DFT results

We ran r²SCAN+U on Zn2Fe3RhO8 (P4332) and found that its OER overpotential is 0.59 V, its reaction free energy of the OH* → O* step is 1.03 eV and its ΔG(*OH) is 0.61 eV.
When the (001) surface of K3NaRu2O8 (C2/c) is calculated with r2SCAN meta-GGA, the energy of adsorption E_ad of H bound to an anion is -0.36 eV.
When a La6Rh5(011) slab (Pnnm) is calculated with r2SCAN meta-GGA, the surface formation energy is 0.92 J/m².
We ran r2SCAN meta-GGA on LaSc2O4 (Cmcm) and found that its heat of formation is -3.57 eV/atom.
We ran r²SCAN+rVV10 on a NaSn6Ge24WTe32(21-31) slab (R3m) and found that its surface formation energy is 0.42 J/m².
We ran r2SCAN meta-GGA on HfMo3C3 (Pm-3m) and found that its rigidity modulus is 199 GPa and its modulus of elasticity is 487 GPa.
We ran r2SCAN meta-GGA on a neutral O vacancy in cubic pyrochlore terbium pyrogermanate (O-rich growth conditions) and found that its defect formation enthalpy ΔH_f is 5.46 eV.
When AgBi4S7 (Cm) is calculated with r²SCAN+rVV10, the atomic volume is 24.5 Å³/atom.
When MgBeSi2N4 (Pc) is calculated with r2SCAN meta-GGA, the net magnetic moment μ is 0.00 μB per atom.
When Mg3Ga4O9 (C2/m) is calculated with r2SCAN meta-GGA, the B_0 is 173 GPa.
When K4Zn5Mo6O25 (R3) is calculated with r2SCAN meta-GGA, the heat of formation is -1.99 eV/atom.
When interstitial H in Ru4Al3Ge (Pmmm) is calculated with r2SCAN meta-GGA, the binding energy of a single interstitial H atom is -0.35 eV, the change in cell volume induced by one extra hydrogen atom is 3.0 Å3 and the net cell magnetic moment change ΔM for one added H atom is 0.00 μB.
When CsSe4S5 (P-1) is calculated with r²SCAN+rVV10, the computed bandgap energy is 1.33 eV.
We ran r2SCAN meta-GGA on Y4N2Te3 (P21/c) and found that its rigidity modulus is 25 GPa and its modulus of elasticity is 67 GPa.
When Ir2TiAl (I4/mmm) is calculated with r2SCAN meta-GGA (remark: the magnetic order is undecided), the net magnetic moment μ is 0.20 μB per atom.
We ran HSE06 hybrid DFT on SrCa2GeI2 (C2) and found that its computed minimum direct band gap is 1.26 eV.